Calculated properties

Q: What does PET-OMat-S (machine-learned potential) give for Cu₂GaScSe₄ (#82)?
A: The incompressibility is 60 GPa.